Simulation summary

Within DFT-r2SCAN, Re4TcC3 in Cmcm is found to have a formation energy of 0.07 eV/atom.
Rb2NaInAs2 in Ibam was studied in DFT-HSE06, where its computed least direct gap equals 1.40 eV and its computed band gap with spin-orbit coupling equals 1.28 eV.
Within RPBE, a (001) slab of Fe5Pt4Au in P4/mmm is found to have an adsorption energy of O by RPBE of 0.17 eV.
LaBi22MoAs8Se24 in P1 was studied in DFT-HSE06, where its computed band gap equals 0.71 eV.